First-principles data

We ran PBEsol on In2Ga2As3Sb [Pm] (+3% biaxial strain in the (001) plane, other dimensions held) and found that its energy relative to the unstrained cell is 18.57 meV/atom and its mean in-plane stress, positive in tension is 3.478 GPa.

We ran rigid-ion Morse (force field) on ordered Ge0.5Si0.5O2 [C2] (-3% biaxial strain in the (001) plane, other dimensions held) and found that its energy relative to the unstrained cell is 8.505 meV/atom and its mean in-plane stress, positive in tension is -1.952 GPa.

We ran PET-OMAD-S (machine-learned potential) on ordered PdSe0.5Te0.5 [P-6m2] (+2% biaxial strain in the (11-20) plane, other dimensions held) and found that its energy relative to the unstrained cell is 11.55 meV/atom and its mean in-plane stress, positive in tension is 4.516 GPa.

We ran PET-OMat-S (machine-learned potential) on W2C [Pbcn] (+0.8% uniaxial strain along [001]) and found that its energy relative to the unstrained cell is 0.918 meV/atom and its uniaxial stress, positive in tension is 2.798 GPa.